First-principles data

Calculations on orthorhombic Ce4AuPdCu2 (Pmmm, no. 47) with PET-OMat-S (machine-learned potential) yield a lowest optical phonon frequency at Γ (imaginary shown as negative) of -43.80 cm^-1.

Calculations on monoclinic VSn3O8 (P2, no. 3) with GGA-PBEsol yield a formation energy per atom of -1.9 eV/atom.

With GGA-PBE, we obtain for rhombohedral Mg2SnGeO6 (R3, no. 146) an electron band mass of 0.31 mₑ.

With GGA-PBEsol, we obtain for monoclinic cadmium metastannate (CdSnO3) (C2/m, no. 12) (+2% (010) biaxial strain) a distance from tin to the furthest atom in its first coordination sphere of 2.214 Å and an out-of-plane strain ε⊥ for the (010) orientation of -1.230 %.